* SiOF<sub>2</sub> in Pnna, no. 52, p-type conduction: r2SCAN with spin–orbit coupling (remark: The holes are so heavy that they may hop rather than move in bands, which the calculation assumes) maximum S²σ/τ at 300 K 8.9 ×10¹⁰ W/(m K² s), maximum S²σ/τ at 600 K 15 ×10¹⁰ W/(m K² s), maximum S²σ/τ at 900 K 17 ×10¹⁰ W/(m K² s)
* Lu3TaO7 in C2221, holes: HSE06 with spin–orbit coupling maximum power factor per unit relaxation time (PF/τ) for Seebeck magnitudes ≥ 100 μV/K at 300 K 6.8 ×10¹⁰ W/(m K² s)